Computed values

Calculations on the reaction O-H* + RuO4 → O-RuO3(OH)* at a full inhibitor layer of trimethoxy(phenyl)silane (bound by SiPh(OMe)3 + H* → SiC8H11O2* + CH4O; 2.1 per nm²), less one molecule per cell, on amorphous SiO2 surface bearing 4.1 OH groups per nm² (surface cell area 1.45 nm²) with r²SCAN+rVV10 (remark: one patch of a glass that a learned potential made; the reference layer relaxed to a lower form; the slab has a lower form) yield a shortest of the 4 reacting H–O distances at the transition state of 1.07 Å, a reacting hydrogen–oxygen distance at the transition state, longest of 4 of 1.35 Å and a TS bond length of the reacting Ru–O pair of 2.18 Å.